Simulation summary

rhombohedral LiNbO3 in R3c, no. 161, LiNbO3 prototype, [10-10] compression, all other stresses zero by DFT (r2SCAN) → ΔV/V_0 at a compressive strain of 12% -6.5 %, ΔV/V_0 at a compressive strain of 14% -7.7 %, ΔV/V_0 at a compressive strain of 16% -8.9 %
Au grown pseudomorphically on Rh(100), 1 ML by r2SCAN+rVV10 → WF 5.27 eV, shortest adlayer–Rh(substrate) interatomic distance, first adlayer 2.85 Å, mean Bader charge per first-layer atom -0.11 e, absolute Hirshfeld spin moment per atom of the top layer 0.00 μ_B, surface d-band center vs. E_F, top layer -3.74 eV
gaseous GaCl2(OH), name: dichloro(hydroxo)gallium by r2SCAN-D4//ωB97X-D3(BJ) (remark: not checked against measurements) → IP_vert 11.18 eV, first adiabatic ionization energy 10.89 eV, vertical first electron affinity 0.33 eV, EA (adiabatic) 1.62 eV, vertical electron detachment energy of the anion 2.92 eV
amorphous SiCN:H with a hydrogen content of 39 at.% (simulation cell Si36N22C28H54), one H2O molecule, single-cell bottleneck, center-to-nearest-atom distance 1.94 Å in the pristine glass, closest gas–glass approach 1.90 Å between H and H by r2SCAN+rVV10 (remark: not checked against measurements; the glass is a bond-switching model; for the intact gas, which may also react with the glass) → energy barrier for permeation from the gas phase to the highest saddle point on the most favourable path through the glass -0.02 eV, migration barrier from the lowest-energy site to the highest saddle point on the most favorable path through the glass 0.64 eV, ZPE-corrected minus uncorrected permeation barrier 0.08 eV
amorphous In-Zn mixed oxide with a molar In-to-Zn ratio of 1:5, Zn atom (bonded to 5 O; to 4 O without the defect; 2.73 Å from the defect) at interstitial H (charge -1; as H on metal; nearest metals Zn at 1.7 Å, Zn at 1.9 Å, In at 2.5 Å, Zn at 2.6 Å and Zn at 2.7 Å) by DFT (r2SCAN) (remark: such values missed their lab check; a learned potential made the glass; usually not the lowest form at this charge) → ⁶⁷Zn C_Q 23.7 MHz, asymmetry parameter η of the electric field gradient tensor 0.13
bare α-Al2O3 (0001) substrate, surface Al atom (bonded to 3 O, and to F of the adsorbate; 0.2 Å above the adsorbate-free surface's top heavy atom) beside intact adsorbed SF6, areal coverage of 0.73 per square nanometer by r2SCAN ΔSCF on r2SCAN+rVV10 geometries (remark: its lab check passed, but had no case like this; its calibration, in a metal, may not carry over) → Al 2p3/2 BE (vs. E_vac of the adsorbate-free surface, one-point calibration to experiment) 79.05 eV
O-site N in amorphous Ga-Zn mixed oxide ([Ga]:[Zn] = 1:5), in place of an O atom that was bonded to four Zn atoms at 1.82, 2.05, 2.12 and 2.18 Å by HISS (remark: a learned potential made the glass; not checked against measurements, and a related check on crystals missed; one site in one model) → (-/+) CTL below the CBM 1.68 eV, (-/+) CTL above the VBM 1.70 eV
polar orthorhombic (Pca21) HfO2 with Sc on 12.5% of the cation sites and Nb on 12.5% of the cation sites, stress-free, one quasi-random Hf24Sc4Nb4O64 cell, uniform polarization reversal with the polar and spacer layers swapping roles by DFT (LDA) (remark: the same calculation in r2SCAN+rVV10 missed its lab check; real films switch at far lower fields) → intrinsic coercive field for forward switching, from the steepest slope of the energy path 18.8 MV/cm, intrinsic E_c from the steepest slope of the path (backward) 18.1 MV/cm
W in Im-3m, free-standing 0.94 nm diameter [111] nanowire, 12 atoms per repeat, 300 K, current along the wire by DFT (r2SCAN) (remark: not checked against measurements) → ballistic-limit conductance (chemical potential shift Δμ = -0.2 eV) 9.47 G₀, ballistic-limit conductance (chemical potential shift Δμ = -0.1 eV) 11.6 G₀, ballistic-limit conductance (chemical potential shift Δμ = +0.1 eV) 10.2 G₀, ballistic-limit conductance (chemical potential shift Δμ = +0.2 eV) 11.5 G₀
amorphous In-Ga-Zn oxide (In:Ga:Zn = 2:1:1), O atom (bonded to 3 In and 1 Zn; 4.00 Å from the defect) at interstitial H (charge +1; as a hydroxyl; nearest metals Zn at 2.4 Å, Ga at 2.5 Å, In at 2.6 Å, In at 2.7 Å and In at 2.7 Å) by HSE06 on r2SCAN geometries (remark: such values missed their lab check; a learned potential made the glass) → C_Q (e²qQ/h) of ¹⁷O 2.09 MHz
the aqueous cleavage of the Si-O bond of Si(OH)2F-OSi(OH)3 (a cluster model of SiO2) by water (helped by H2SO4), 3 further explicit waters, etchant at 1 mol/L, its parts already together, associative path by r2SCAN-D4/SMD//B3LYP-D4 (remark: this method missed its lab check) → Gibbs energy change ΔG for forming the prereaction complex from the separated reactants at 25 °C -2.6 kJ/mol, first transition-state free energy referenced to the reactants at infinite separation (silicon–oxygen bond formation, 25 °C) 49.4 kJ/mol, relative Gibbs energy of intermediate 1 (adduct, 25 °C, separated reactants = 0) 36.3 kJ/mol, free energy of the hydrogen-transfer transition state TS2 with respect to the isolated reactants at 25 °C 50.4 kJ/mol, Gibbs free energy change from the separated reactants to the second intermediate, an adduct, at 25 °C 41.3 kJ/mol, Gibbs energy ΔG of transition state 3 (hydrogen transfer step) with respect to infinitely separated reactants at 25 °C 45.3 kJ/mol
Si(100)-(2×1), with one OH and one H on each dimer, and every OH on the same side of the row, reaction O-H* + SiH(NMe2)3 → O-SiH(NMe2)2* + HNMe2 (first ligand exchange), 1.18 nm² cell by HSE06-D3(BJ)//r2SCAN+rVV10 (remark: not checked against measurements) → initial-state adsorption energy ΔE_ads (negative if energetically favourable) -0.82 eV, reaction energy after byproduct desorption, relative to the separated reactants -1.25 eV, energy of the separated products relative to the separated reactants for the best site identified -1.29 eV, ΔE_rxn from separated reactants to products still adsorbed on the surface -1.68 eV, energy of desorption of the volatile reaction product 0.44 eV